Computed values

V_O containing one H in amorphous In_3Hf_1Zn_2O_x, -1 charge state, H–In and H–Hf bond lengths 1.90 and 2.19 Å, shortest H···O distance 2.64 Å / r2SCAN meta-GGA (remark: a learned potential made the glass; this method's wavenumbers just missed their lab check) / highest harmonic wavenumber of H 1224 cm-1 / Bader charge of H -0.55 e
SiHCl3* → SiHCl2* + Cl* on Si-terminated NiSi2(111) with 15.6 Si/nm² preadsorbed, A = 1.15 nm² / harmonic transition-state theory on optB88-vdW//rev-vdW-DF2 (remark: the same calculation in rev-vdW-DF2 missed its lab check on clean surfaces' barriers; the saddle is mainly another motion than the bond's breaking) / log10 of the forward rate constant in s⁻¹ (200 °C) 7.7 / log10 of the forward rate constant in s⁻¹ (300 °C) 8.5 / log10 of the forward rate constant in s⁻¹ (400 °C) 9.1 / log10 of the reaction probability per collision from the gas (300 °C) -3.9
reaction Sc(N(CH3)2)3* → Sc(N(CH3)2)2* + N(CH3)2* on Al/Sc-terminated Al3Sc(111) precovered with 3.4 N(CH3)2 per nm², A = 2.03 nm² / harmonic transition-state theory on optB88-vdW//rev-vdW-DF2 (remark: the same calculation in rev-vdW-DF2 missed its lab check on clean surfaces' barriers; the layer rearranges into a higher form than its reference, and a lower one may exist; an adsorbed state may be short-lived; may be too fast, as any rise to the separated fragments isn't counted) / log10 of the forward rate constant in s⁻¹ (200 °C) 1.5 / log10 of the forward rate constant in s⁻¹ (300 °C) 3.5 / log10 of the forward rate constant in s⁻¹ (400 °C) 4.9
IrCl(CO)3 on Al/Ir(111) at an Al precoverage of 11.6 atoms/nm², A = 1.03 nm² / r2SCAN+rVV10//rev-vdW-DF2 (remark: the same calculation in rev-vdW-DF2 missed its lab check on clean surfaces; the surface itself rearranges; an adsorbed state may be short-lived; it may split as it lands; the search may have missed a lower arrangement of the layer) / adsorption energy (negative if bound) -2.32 eV / change in adsorption energy from the clean surface (positive if weaker) 1.63 eV
oxygen interstitial (O_i) in the vicinity of the monolayer WS2/a-HfO2 interface, 0.3 Å into the monolayer WS2 from interface 1, bonded to 3 Hf at charge +1, bonded to 3 Hf at charge -2 / TASK (remark: one site in one model; one charge is only metastable; includes a wider rearrangement of the stack; the defect moves or rebonds away from this site; not converged with the cell's size; its depth differs with its charge; the same calculation in HSE06 missed its lab check) / transition level above valence band of monolayer WS2 (+1/0) -1.45 eV / transition level above valence band of monolayer WS2 (0/-1) 2.38 eV
MFM capacitor at V = 0 (film: Pca21 Hf0.5Zr0.5O2 (001), both electrodes: TiN (111) with Ti termination), 8 cation planes thick, ordered alloy, rock-salt TiN strained to fit the film, abrupt single-domain model, polarization counted from cubic fluorite, polarized from bottom to top, with one added H atom between cation planes 5 and 6 from the bottom, one per 79 Å², neutral cell, planes counted from the interface that the polarization points away from / r2SCAN+rVV10 (remark: not checked against measurements; the film became distorted at an interface) / density of states at the Fermi level in cation plane 1 0.23 per eV per cation / density of states at the Fermi level in cation plane 2 0.012 per eV per cation / density of states at the Fermi level in cation plane 3 0.0015 per eV per cation / density of states at the Fermi level in cation plane 4 0.00017 per eV per cation / density of states at the Fermi level in cation plane 5 0.00049 per eV per cation / density of states at the Fermi level in cation plane 6 0.0077 per eV per cation
free-standing Hf0.5Zr0.5O2 slab (parent phase: polar orthorhombic Pca21, orientation: (010), cation layers: 8), polar c axis, layer-by-layer Hf/Zr ordering, 2 adsorbed H2O per face per 27 Å² surface unit cell / HSE06 on r2SCAN+rVV10 geometries (remark: not checked against measurements; sensitive to the arrangement of H; the k-mesh can miss a band edge) / electron affinity (mean of both faces) 2.29 eV
a-In–Ga–Zn–O with cation ratio In:Ga:Zn = 10:1:1, Zn atom (bonded to 4 O; 3.60 Å from the defect) at an O vacancy holding one H (charge -1; as H on metal; the missing O was bonded to 4 In; nearest metals In at 2.0 Å, In at 2.5 Å, In at 2.5 Å, Ga at 2.7 Å and In at 3.2 Å) / LAK on r2SCAN geometries (remark: such values missed their lab check; a learned potential made the glass; it may ionize in a larger cell; metals trap two of the electrons, and in HSE06 such forms are almost never as stable as charge +1; includes a lasting rearrangement of the glass) / quadrupole coupling C_Q of ⁶⁷Zn -16.2 MHz
(0001)-oriented β-Si3N4 covered by NH2 and NH species at respective areal densities of 6.0 and 6.0 per nm², etch step (*N)SiF3 + Cl2(g) → *NCl + SiClF3(g) (Cl2 breaking the last Si-N back bond; once the site has reacted with 2 HF; the site also has a dative bond), in-plane cell area of 1.50 nm² / RPBE//r2SCAN+rVV10 (remark: not checked against measurements; other bonds change too; the reference surface relaxed to a lower form) / reaction energy (from the separated reactants to the separated products) -0.19 eV
surface reaction Al(CH3)2_ads → Al(CH3)_ads + CH3_ads on Ni2Al3(10-11), Al termination / optB88-vdW//rev-vdW-DF2 (remark: this method puts whole depositions too far uphill) / reaction energy (each species adsorbed separately) -0.70 eV
sapphire (Al2O3), Hg incorporated on the Al sublattice, charge 0, spin 1/2, about C1 symmetry, nucleus: Al with 6 O at 1.84 to 1.97 Å, 1.89 Å from the atom with the most spin / HSE06 hybrid DFT / quadrupole coupling eQVzz/h of ²⁷Al -3.01 MHz / field-gradient asymmetry η 0.43 / net spin on the atom (in its Voronoi cell) -0.003 electrons / net s spin on the atom (in its PAW sphere) -0.001 electrons / net p spin on the atom (in its PAW sphere) -0.001 electrons / net d spin on the atom (in its PAW sphere) -0.001 electrons
fluorinated bixbyite In2O3(111), with 3.4 F per nm², reaction In(OCH3)* + F* + Si(CH3)3(OCH3)(g) → In(OCH3)2* + SiF(CH3)3(g) at a top In atom (originally bonded to 3 O and 3 F), 1.78 nm² cell / HSE06-D3(BJ)//r2SCAN+rVV10 (remark: not checked against measurements) / reaction energy of the ligand's uptake -0.43 eV
H2O2/HCl oxidation of the Ge-Ge bond in GeH2(OH)-GeH3, a cluster model of germanium, in water, 3 additional explicit water molecules, 1 M preassociated etchant, stepwise oxidation / ωB97M-V/SMD//B3LYP-D4 (remark: this method missed its lab check; probably too high, as this functional overestimates saddles with a long O-O bond) / electronic energy of the third transition state relative to the separated reactants (2 Ge-O bonds form, Ge-Ge breaks and O-O breaks) 59.1 kJ/mol
shorted capacitor of wurtzite Al0.67Sc0.33N (0001) on Pt(111) and under Hf-ended HfN(111), 8 cation planes thick, ordered alloy with zigzag chains of the rarer cation, fcc Pt and rock-salt HfN strained to fit the film, abrupt single-domain model, polarized away from the top interface / r2SCAN+rVV10 (remark: not checked against measurements) / out-of-plane electric field in the film (negative if it opposes the polarization) 7.7 MV/cm
(Si, C)-codoped rock-salt Al0.67Sc0.33N with 8.33% of the cations replaced by Si and 8.33% of the anions by C, no applied stress, one SQS realization with cell contents Al28Sc16Si4C4N44 / DFT-LDA (remark: the same calculation in r2SCAN+rVV10 missed its lab check) / energy relative to the wurtzite phase 97.4 meV per formula unit
InGaZnO4, recoiling O atom, layered, Ga/Zn-ordered structure, axes b < a < c, bonded to 1 Ga and 3 In, 182-atom cell at 0 K, kicked along [-1 0.76 0.51], 20° from pointing at a bonded neighbour, on a line that passes 0.8 Å from the In atom 2.1 Å ahead, one trajectory after a recoil of 29.7 eV / r2SCAN molecular dynamics (remark: may be off, as a trajectory didn't conserve energy well; may depend on the k-points and the cell's size) / potential energy over the perfect crystal's (at 2.97 fs) 2.91 eV / potential energy over the perfect crystal's (at 4.17 fs) 7.15 eV / potential energy over the perfect crystal's (at 5.41 fs) 13.92 eV / potential energy over the perfect crystal's (at 8.31 fs) 17.15 eV / potential energy over the perfect crystal's (at 12.78 fs) 8.46 eV / potential energy over the perfect crystal's (at 19.18 fs) 12.12 eV
wurtzite-type GaN with zinc substituted on 16.7% and hafnium on 16.7% of the cation sites, (0001) thin film, in-plane biaxial strain -2%, one Ga32Zn8Hf8N48 quasirandom supercell, homogeneous ferroelectric switching along the path through the planar h-BN-like configuration / r2SCAN meta-GGA (remark: the same calculation in r2SCAN+rVV10 missed its lab check; real films switch at far lower fields) / intrinsic coercive field from the path's steepest slope (forward) 38.2 MV/cm / intrinsic coercive field from the path's steepest slope (backward) 37.4 MV/cm
SiO2/4H-SiC structure (polar faces) after nitridation, C atom (bonded to 2 H at 1.09 to 1.10 Å and 2 Si at 1.91 to 1.97 Å; bonded to the added H; 1.3 Å into the amorphous SiO2 from the interface at the Si face (0001) of 4H-SiC) at interstitial H (charge -1; 1.5 Å into the amorphous SiO2 from the interface at the Si face (0001) of 4H-SiC) in a stack / HSE06 hybrid DFT (remark: one small model of the interface; includes a wider rearrangement of the stack; atoms move off their sites) / intrinsic-atomic-orbital (IAO) charge of C (ground state) -0.91 e
β-Ga2O3, C-vacancy pair (C_O–v_O), charge -1, spin 1/2, on the O site with 3 Ga at a mean 1.91 Å and the O site with 4 Ga at a mean 2.01 Å, about Cs symmetry, nucleus: Ga with 3 O at 1.86 to 1.89 Å, with the most spin / r2SCAN on HSE06 geometries (remark: this charge is never the stable one) / quadrupole coupling eQVzz/h of ⁶⁹Ga -7.28 MHz / net spin on the atom (in its Voronoi cell) 0.518 electrons
C (space group Fd-3m), N on C's site next to O on C's site, charge -1, Cs symmetry, atom: the defect's O, with 2 C as neighbours / r2SCAN meta-GGA / single-atom (Einstein) wavenumber (stiffest axis, with all other atoms held) 952 cm-1 / single-atom (Einstein) wavenumber (middle axis, with all other atoms held) 750 cm-1 / single-atom (Einstein) wavenumber (softest axis, with all other atoms held) 455 cm-1
Ti3SiC2 (space group P63/mmc), Bi migration by the vacancy mechanism, on Si's site, paired with a vacancy of Si / PBEsol on r2SCAN geometries (remark: the same calculation in r2SCAN missed its lab check) / activation energy of diffusion at a fixed vacancy concentration 0.71 eV
surface reaction H2* + Cl* ⟶ HCl* + H* over mixed Al–Rh-terminated RhAl(110) with 6.9 nm⁻² of preadsorbed Cl, A = 1.01 nm² / r2SCAN+rVV10//rev-vdW-DF2 (remark: the same calculation in rev-vdW-DF2 missed its lab check on clean surfaces' barriers) / activation barrier from the separately adsorbed reactants 1.01 eV / energy of the transition state less that on the clean surface, both relative to the gas 0.42 eV
wurtzite GaN (space group P63mc), Ca on Ga's site next to Sn on Ga's site, charge +1, spin 1/2, about C1 symmetry, nucleus: Ga with 4 N at 1.92 to 1.95 Å, 1.95 Å from the atom with the most spin / HSE06 hybrid DFT / quadrupole coupling eQVzz/h of ⁶⁹Ga 20.3 MHz / field-gradient asymmetry η 0.44 / net spin on the atom (in its Voronoi cell) -0.008 electrons / net s spin on the atom (in its PAW sphere) -0.006 electrons / net p spin on the atom (in its PAW sphere) -0.012 electrons / net d spin on the atom (in its PAW sphere) 0.008 electrons
a-GeS2, one CH4 molecule, at the bottleneck in one periodic cell, closest contact 2.69 Å between H of the gas and S of the glass, opening centred 2.02 Å from the nearest atom of the undisturbed structure / r2SCAN on r2SCAN+rVV10 geometries (remark: not checked against measurements; a learned potential made the glass; the top is approximate, as no saddle converged) / barrier to permeation (highest point of the easiest path through the glass, relative to the free gas) 0.88 eV / barrier to diffusion (highest point of the easiest path through the glass, relative to the lowest site) 0.75 eV
ZnO(0001) (wurtzite, hydroxylated, 5.6 bridging OH/nm²), surface O atom (bonded to H and Zn; accepting an H bond from O; 0.2 Å above the adsorbate-free surface's top heavy atom) beside the adsorbed product of the step O-H* + SnBr4 → O-SnBr3* + HBr, coverage 0.92 × 10¹⁴ cm⁻² / r2SCAN ΔSCF on r2SCAN+rVV10 geometries (remark: its lab check passed, but had no case like this; the slab has an unscreened polarization field; the slab's own field lowers the top's lines by roughly 0.2 eV against the substrate's; the product may have lower forms) / core-level O 1s binding energy (from the vacuum level of the adsorbate-free surface, calibrated to one measured line) 534.29 eV / core-level O 1s binding-energy shift (relative to the substrate's own line) 1.02 eV / initial-state part of the O 1s shift (relative to the substrate's own line) -0.03 eV
rock-salt MgO, Rh incorporated on the Mg sublattice, overall spin moment 0 μB when the defect charge is +1, 1 μB when it is 0 / HSE06 hybrid DFT (remark: such values missed their lab check) / emission width at 0 K (electron capture at charge +1) 0.83 eV / emission width at 0 K (hole capture at charge 0) 0.75 eV
lone Ag adatom on 3% biaxially compressed Rh(111) / r2SCAN+rVV10 (remark: not checked against measurements; the slab's magnetism may be an artefact) / hopping diffusion barrier in the easiest direction 0.073 eV
the gas-phase protolysis CoCl2 + HN(CH3)2 → Co(N(CH3)2)Cl + HCl / collision-limit rate theory on ωB97M-V//ωB97X-D3(BJ) (remark: this method missed its lab check on rates; no saddle was found, and the real rate may be far lower; the pair may be trapped as a complex) / log10 of an upper bound on the reaction probability per collision (100 °C, high-pressure limit) -11.9 / log10 of an upper bound on the reaction probability per collision (200 °C, high-pressure limit) -9.3 / log10 of an upper bound on the reaction probability per collision (300 °C, high-pressure limit) -7.6 / log10 of an upper bound on the reaction probability per collision (400 °C, high-pressure limit) -6.4
SiO2 on Si0.5Ge0.5(001) coherently strained to Si, Si dangling bond (backed by two Si and one Ge, a centre of the Pb family) near the interface, 0.9 Å into the Si0.5Ge0.5 from interface 1, total charge 0, reaction: Si-H → bare Si + H in a nearby bond / HSE06 hybrid DFT (remark: one path at one site in one model; more than one step, with one saddle converged; the products have a lower arrangement; this method missed its lab check) / reverse barrier 0.61 eV
interstitial H atom near the interface of a HfSiO4 layer on Si(001), 0.1 Å into the Si from interface 1, the upper (001) face of Si against HfSiO4, bonded to 1 O at charge +1, bonded to 1 Si at charge -1 / HSE06 hybrid DFT (remark: one site in one model; its depth differs with its charge) / net spin moment (charge state -1) 0.00 μB / length of the H atom's shortest bond, to Si (charge state -1) 1.631 Å / intrinsic atomic orbital (IAO) charge of the H atom (charge state -1) -0.23 e
surface reaction CH3CH2OH_ads → CH2CH2OH_ads + H_ads on Ru(0001) with 2.9 × 10¹⁴ cm⁻² of preadsorbed PF3, A = 1.02 nm² / harmonic transition-state theory on optB88-vdW//rev-vdW-DF2 (remark: the same calculation in rev-vdW-DF2 missed its lab check on clean surfaces' barriers; any barrier to entering the layer is left out) / log10 of the reaction probability per collision from the gas (300 °C, if the layer doesn't block it) -0.6
Hf(NH2)Cp2 adsorbed on Hf/N-terminated HfN(100) / rev-vdW-DF2 / Hf-H bond length within the adsorbate 2.10 Å / C-H bond length within the adsorbate 1.17 Å / Hf-N bond length within the adsorbate 2.25 Å